When ordered CsLi2P0.5Sb0.5 in No. 25 is calculated with HSE06, the calculated band-gap energy is 1.24 eV.
When ThCaRb2O4 in No. 10 (under biaxial strain of +3.6% in the (010) plane) is calculated with r2SCAN, the a-axis lattice constant is 6.396 Å, the cell length b is 3.603 Å, the lattice constant c is 7.093 Å, the ρ_calc is 5.404 g/cm3, the average nearest-neighbor distance is 2.519 Å and the minimum distance from Th to its nearest neighbors is 2.309 Å.